Simulation summary

Within PBE+U, orthorhombic Eu₂MgTi₃O₉ in Fmm2 is found to have an enthalpy of formation of -3.4 eV atom⁻¹.
Within RPBE, hexagonal SiGe₂ in P6̄m2 (remark: doubtful: it includes the strain energy of another functional's geometry) is found to have an enthalpy of formation of 0.1 eV atom⁻¹.